1. SrYPt2P2 [P-3m1]: BEEF-vdW density of states within about 0.4 eV of the Fermi level 0.327 states/eV per atom
2. Hf5TiTe6 [P-62m]: r2SCAN volume 23 Å³/atom
3. orthorhombic lithium peroxide(001) [Pnma], film thickness 12.3 Å: HSE06 ionization potential 5.0 eV
4. Mn4FePtNi4, (110) film, about 9 Å thick (on the ordered crystal's own axes), with Cr for the outermost Mn: PBEsol computed band gap 0.0 eV